Simulation summary

DD-RSH-CAM gives an interstitial Na atom (Na_i) in baddeleyite-type HfO2 (remark: this charge state isn't settled) a closest sodium–oxygen distance, charge state -1 of 2.03 Å.